First-principles data

Q: What does LAK on r2SCAN geometries give for an O atom (bonded to 3 In and 1 Ga; to 2 In and 1 Ga without the defect; 3.04 Å from the defect) at an O vacancy holding one H (charge -1; as H on metal; the missing O was bonded to 2 In and 2 Zn; nearest metals Zn at 1.7 Å, Zn at 1.9 Å, In at 2.4 Å, Zn at 2.5 Å and Ga at 3.2 Å) in amorphous indium gallium zinc oxide with an atomic ratio of In:Ga:Zn = 3:1:1 (remark: such values missed their lab check; a learned potential made the glass; it may ionize in a larger cell; metals trap two of the electrons, and in HSE06 such forms are almost never as stable as charge +1; includes a lasting rearrangement of the glass)?
A: The ¹⁷O quadrupole coupling C_Q (eQV_zz/h) is 3.43 MHz.

Q: What does HSE06 give for an O vacancy with added H and OH near the interface of SiO2 on the polar faces of 4H-SiC (0.9 Å deep in amorphous SiO₂ measured from interface 1, SiO₂ on the (0001) Si face of 4H-SiC) (remark: one site in one model)?
A: The net spin moment, q = +2 is 0.00 μB.

Task: estimate the transition-state theory with Eckart tunneling on ωB97M-V//ωB97X-D3(BJ) result for the bimolecular gas-phase exchange HfH₂F₂ + SiH₄ → HfH₃F + SiH₃F (remark: not checked against measurements).
Answer: log₁₀ reaction probability per collision (100 °C, high-pressure limit) -18.6, log₁₀ reaction probability per collision (200 °C, high-pressure limit) -15.6, log₁₀ reaction probability per collision (300 °C, high-pressure limit) -13.6 and log₁₀ reaction probability per collision (400 °C, high-pressure limit) -12.1

Q: What does r²SCAN give for Ni_i in amorphous In₂O₃ (+2 charge state, average over supercells) (remark: a learned potential made the glass)?
A: The q_Bader(Ni) at the migration saddle is 1.05 e, the net spin moment at the migration saddle point is 2 μB, the nearest-neighbor distance of Ni at the transition state of migration is 1.77 Å and the host strain energy at the saddle point of the hop is 3.37 eV.

Q: What does r2SCAN+rVV10//rev-vdW-DF2 give for H₂* splitting into 2 H* on Rh(111) precovered with 2.5 Me-amd per nm² (1.57 nm² cell, Me-amd: N,N'-dimethylacetamidinate) (remark: not checked against measurements; it may split as it lands; the slab's lower magnetic state isn't used)?
A: The ΔEr (each adsorbed species calculated separately) is -0.71 eV.

Q: What does rev-vdW-DF2 give for SiH₃N(CH₃)₂(ads) → SiH₂N(CH₃)₂(ads) + H(ads) on TiSi₂(111) (C54 phase, Si termination, Br precoverage 8.8 nm⁻²) (surface cell area 1.36 nm²) (remark: this method missed its lab check on clean surfaces' barriers; the surface itself rearranges; an adsorbed state may be short-lived; it may split as it lands; the layer has a lower arrangement that the search missed; the search may have missed a lower arrangement of the layer; may include a further rebuilding of the surface; the layer is metastable)?
A: The transition-state energy relative to the adsorbed reactant is 1.39 eV.

Task: estimate the HISS + transition-state theory with a kT/h prefactor result for an O-Hf3 dangling bond near the amorphous-HfO₂/monolayer-WS₂ heterointerface (1.8 Å into the amorphous HfO2 from interface 1, total charge 0, reaction: O-H + H′2 → O-H′ + HH′) (remark: one path at one site in one model; an end point may not be fully relaxed; more than one step, with one saddle converged; not checked against measurements).
Answer: log10 of the backward rate constant in s⁻¹, including ZPE correction, at 125 °C -0.9 and log10 of the backward rate constant in s⁻¹, including ZPE correction, at 400 °C 5.0

Task: estimate the detailed balance with unit sticking on RPBE//rev-vdW-DF2 result for CH3C(CH3)NH adsorbed on Al-terminated Ni2Al3(10-11) (remark: the same calculation in rev-vdW-DF2 missed its lab check on binding energies).
Answer: log₁₀ of the desorption rate coefficient in s⁻¹ at 200 °C 4.7, log₁₀ of the desorption rate coefficient in s⁻¹ at 300 °C 7.1 and log₁₀ of the desorption rate coefficient in s⁻¹ at 400 °C 8.8

Q: What does r2SCAN+rVV10 give for the band of the Si-O stretch of OH bonded to Si (the lower in wavenumber of 2 such; 11 modes per cell) on (0001) face of 4H-SiC with each surface silicon capped by a single OH group (cell area 1.0 nm²) (remark: an idealized termination)?
A: The mean internuclear distance r of the bonds taking part in the stretch is 1.654 Å and the Cartesian spring constant between the bonded atoms along the internuclear axis is 23.5 eV/Å².

Task: estimate the HSE06 + one-dimensional multiphonon theory result for a vacancy–Ga defect pair (Va(O)–Ga(Zn)) in B4 ZnO (total magnetic moment 1 μB for q = +2 and 0 μB for q = +1) (remark: one charge is never the lowest (negative U); the pair isn't bound at some charges; near or past the s-wave limit, so it only shows fast capture; such values missed their lab check badly, and real capture can be far faster).
Answer: direct MPE electron capture cross section at 300 K (initial charge +2) 2.3e-13 cm², direct MPE electron capture cross section at 150 K (initial charge +2) 1.4e-13 cm², direct MPE electron capture cross section at 450 K (initial charge +2) 3.4e-13 cm², direct multiphonon electron capture coefficient at 300 K for the defect in charge state +2 5.3e-06 cm³/s and Eσ for electron capture near 300 K, initial charge state q = +2 0.03 eV

Task: estimate the HSE06 on r2SCAN geometries result for an O atom (bonded to 4 In; 2.69 Å from the defect) at interstitial H (charge -1; as H on metal; nearest metals Zn at 1.7 Å, In at 1.9 Å, In at 2.2 Å, In at 2.8 Å and In at 3.2 Å) in amorphous indium gallium zinc oxide with an atomic ratio of In:Ga:Zn = 3:1:2 (remark: such values missed their lab check; a learned potential made the glass; usually not the lowest form at this charge).
Answer: ¹⁷O quadrupole coupling C_Q (eQV_zz/h) 3.95 MHz

Task: estimate the LAK on r2SCAN geometries result for an In atom (bonded to 5 O and 1 H; to 6 O without the defect; 2.26 Å from the defect) at an O vacancy holding one H (charge -1; as H on metal; the missing O was bonded to 3 In and 1 Zn; nearest metals In at 1.8 Å, In at 2.3 Å, Zn at 2.7 Å, In at 3.7 Å and In at 3.8 Å) in In-Zn-O in the amorphous phase (In:Zn at. ratio 2:1) (remark: such values missed their lab check, which had only other elements; a learned potential made the glass; it may ionize in a larger cell; metals trap two of the electrons, and in HSE06 such forms are almost never as stable as charge +1).
Answer: ¹¹⁵In C_Q 237 MHz

Q: What does HSE06-D3(BJ)//r2SCAN+rVV10 give for the reaction Zr(THF)2* + 4 F* → ZrF4(THF)2(g) at the added Zr atom (originally bonded to 6 F) on β-ZrF₄(100) with one extra ZrF₄ unit (1.54 nm² surface cell) (remark: not checked against measurements; a state may be metastable)?
A: The ΔE_des of the etch product is 2.68 eV.

Task: estimate the DD-r2SCAN result for vanadium incorporated on the Ti sublattice in anatase (TiO₂) (total magnetic moment 1 μB for q = +2 and 0 μB for q = +1) (remark: the same atoms are lower as another defect; such barriers missed their lab check, and real ones can be far lower).
Answer: classical e⁻ capture barrier (CCD curve crossing, q_initial = +2) 0.50 eV

Q: What does HISS give for a threefold-coordinated Ge atom with one dangling bond and three Ge neighbours, near the interface between SiO₂ and Ge(001) (1.1 Å into the Ge from interface 2, total charge 0, reaction: Ge• + HF → Ge-F + H) (remark: one path at one site in one model; not checked against measurements)?
A: The energy change of the reaction (products minus reactants) is 1.77 eV.

Task: estimate the harmonic transition-state theory on r2SCAN+rVV10//rev-vdW-DF2 result for the reaction Si3H8* → SiH3SiH2SiH2* + H* on Si-terminated MnP-type RhSi(011) (axes b < a < c) precovered with 4.4 PF3 per nm² (1.58 nm² cell) (remark: the same calculation in rev-vdW-DF2 missed its lab check on clean surfaces' barriers; the saddle has no imaginary mode on a rigid slab; any barrier to entering the layer is left out).
Answer: log10(reaction probability per collision from the gas) at 300 °C, site blocking by the layer ignored -1.9

Q: What does HSE06 give for K incorporated on the Sc sublattice (K(Sc)) in ScAl₇N₈ (space group Cm) (atomically ordered alloy, each species in equilibrium with its pure elemental phase) (remark: a hybrid suits this metal reservoir poorly; not checked against measurements)?
A: The E_form (EF at midgap) is 8.95 eV, the equilibrium charge state for a mid-gap Fermi level is -2 e, the defect formation energy ΔHD,q (q = +2, EF = EV) is 7.77 eV, the defect formation energy ΔHD,q (q = +1, EF = EV) is 8.51 eV, the defect formation energy ΔHD,q (q = 0, EF = EV) is 9.94 eV and the defect formation energy ΔHD,q (q = -1, EF = EV) is 11.86 eV.

Q: What does optB88-vdW on rev-vdW-DF2 geometries give for an ordered monolayer of the phosphonic acid C18H39O3P (R-PO(OH)2 → RPO3H* + H*, R = octadecyl, H* on a surface anion) on bare tetragonal SrTiO3(001), TiO2-ended (2.2 molecules per nm², 2 per cell) (remark: this kind of calculation missed its lab check; such changes were mostly too negative)?
A: The work function shift ΔΦ on coating (vacuum-level step, excluding band bending) is -0.63 eV.

Q: What does r²SCAN give for W incorporated on the Hf sublattice (W(Hf)) in ferroelectric orthorhombic HfO₂ (total magnetic moment 2 μB for q = -2 and 1 μB for q = -3) (remark: one charge is never the lowest (negative U); such barriers missed their lab check, and real ones can be far lower)?
A: The classical e⁻ capture barrier (CCD curve crossing, q_initial = -2) is 0.07 eV, the ΔEb for e⁻ capture (Marcus), initial charge state -2 is 0.05 eV and the Marcus barrier for hole capture in charge state -3 is 2.17 eV.

Q: What does r2SCAN+rVV10 give for layered hexagonal (held flat) GaN with Sr on 12.5% of the cation sites and Ge on 12.5% of the cation sites (stress-free, one quasi-random Ga36Sr6Ge6N48 cell)?
A: The CN_eff(Ga) is 3.6, the mean bond length around Ga is 1.958 Å, the CN_eff(Ge) is 4.1, the mean bond length around Ge is 1.920 Å, the CN_eff(Sr) is 4.6 and the mean bond length around Sr is 2.398 Å.

Task: estimate the HSE06 on r2SCAN geometries result for an In atom (bonded to 5 O; 3.14 Å from the defect) at an O vacancy (charge +2; the missing O was bonded to 1 In and 3 Zn; nearest metals Zn at 2.3 Å, Zn at 2.3 Å, Zn at 2.5 Å, In at 2.5 Å and Zn at 3.1 Å) in In-Zn-O in the amorphous phase (In:Zn at. ratio 1:3) (remark: such values missed their lab check, which had only other elements; a learned potential made the glass; includes a lasting rearrangement of the glass).
Answer: ¹¹⁵In C_Q 222 MHz

Task: estimate the r²SCAN result for the 13 non-hydroxyl O atoms (those within 4 Å of the defect) at interstitial H (charge +1; as a hydroxyl; nearest metals Ga at 2.3 Å, In at 2.5 Å, Ga at 2.8 Å, In at 2.9 Å and Zn at 3.0 Å) in amorphous indium gallium zinc oxide with an atomic ratio of In:Ga:Zn = 5:1:3 (remark: not checked against measurements; a learned potential made the glass; includes a lasting rearrangement of the glass; without the cell's charged background, about 0.2 eV higher per unit of positive charge).
Answer: mean O 1s ΔBE (initial state, same atoms, defective minus defect-free) 0.03 eV

Q: What does RPBE//rev-vdW-DF2 give for CO₂(ads) → CO(ads) + O(ads) over CO-precovered (8.6 per nm²) Ni/Si-terminated NiSi(111) (surface cell area 1.16 nm²) (remark: the layer rearranges into a higher form than its reference, and a lower one may exist; the surface itself rearranges)?
A: The Ea of the reverse step, with the products adsorbed apart as the reference is 0.76 eV.

Task: estimate the r²SCAN result for a H–Ti defect pair (Hᵢ–Ti(Mo)) in molybdenite (MoS₂) (space group P6₃/mmc) (2H polytype, at the measured lattice, charge -1, atom: Ti with 6 S at 2.39 to 2.42 Å, part of the defect).
Answer: net Bader charge on Ti in the ground state 1.58 e

Task: estimate the PBEsol on r2SCAN geometries result for the recoil ejection of Ga from the surface of clean GaAs(110) (recoil of an Ga lying 0.66 Å below the topmost atom (3 Ga-As bonds to the surface) at 25° to the outward normal, random open azimuth, 1.35 nm² supercell at 0 K) (remark: not checked against measurements).
Answer: E_removal (neutral Ga to infinite separation, unrelaxed) 5.97 eV

Q: What does DD-PBE0 on HSE06 geometries give for a S–N defect pair (S(O)–N(O)) in monoclinic Ga₂O₃ (charge 0, spin 1/2, on the O site with 3 Ga at a mean 1.91 Å and the O site with 3 Ga at a mean 1.87 Å, about C1 symmetry, nucleus: Ga with 4 O at 1.83 to 1.86 Å, 3.29 Å from the atom with the most spin) (remark: this charge is never the stable one; the sign means little, as η is near 1)?
A: The CQ(⁶⁹Ga) is -14.5 MHz.

Q: What does rev-vdW-DF2 give for SiCl₄* → SiCl₃* + Cl* over Si-terminated Mo₃Si(110) in the presence of 3.0 CO per nm² (surface cell area 1.35 nm²) (remark: this method missed its lab check on clean surfaces' barriers; DFT didn't follow the whole path; the clean surface's value is doubtful)?
A: The ΔEa,app (covered − clean), with gas-phase reference states is 0.04 eV.

Task: estimate the r2SCAN+rVV10 result for an MFM capacitor at V = 0 (film: Pca21 HfO₂ (001), both electrodes: Mo (110)) (8 cation planes thick, bcc Mo strained to fit the film, abrupt single-domain model, polarization counted from cubic fluorite, polarized from bottom to top, with one O moved from the film's outermost layer into the electrode at the bottom interface, one per 79 Å², neutral cell, planes counted from the interface that the polarization points away from) (remark: not checked against measurements).
Answer: Fermi-level-referenced band shift from the defect at cation plane 7 -0.02 eV and Fermi-level-referenced band shift from the defect at cation plane 8 0.00 eV

Q: What does HSE06+rVV10 on r2SCAN+rVV10 geometries give for one Al atom on free-standing monolayer 1T-ZrS2 with one S vacancy in the upper face (remark: the same calculation in r2SCAN+rVV10 missed its lab check)?
A: The most favorable site energy, adatom on the perfect sheet as reference is -0.25 eV and the transition-state energy of through-layer migration, adatom on the pristine layer as reference is 1.57 eV.

Q: What does transition-state theory on PBEsol with r2SCAN+rVV10's prefactor give for an individual antimony atom on otherwise adsorbate-free silicon (100) with rows of buckled dimers forming a p(2×2) structure (remark: the same calculation in r2SCAN+rVV10 missed its lab check on barriers; the search for paths was incomplete; the adatom is metastable, as it's lower once it enters or rearranges the surface)?
A: The Γ_hop per path in the easiest direction at 25 °C is 8800 s⁻¹, the Γ_hop per path in the easiest direction at 100 °C is 410000 s⁻¹, the Γ_hop per path in the easiest direction at 250 °C is 3.3e+07 s⁻¹ and the Γ_hop per path in the easiest direction at 400 °C is 3.7e+08 s⁻¹.

Task: estimate the r²SCAN result for AlN, layered hexagonal, buckling suppressed by constraint, cation-site dopants Ca (12.5%) and Sn (12.5%) (fully relaxed Al₃₆Ca₆Sn₆N₄₈ supercell, one special quasi-random structure) (remark: not checked against measurements).
Answer: unit-cell edge length a 3.422 Å and unit-cell parameter c 4.379 Å

Q: What does PBEsol on r2SCAN geometries give for Sb diffusion via vacancies in Ti₅Si₃ (space group P6₃/mcm) (begun from Sb on an Ti site and an Ti vacancy, lowest pair configuration with Sb relocated to an Si site) (remark: not checked against measurements; the host rearranges differently round the pair and the lone vacancy)?
A: The Eb(solute–vacancy), with Eb > 0 for attraction is 0.48 eV.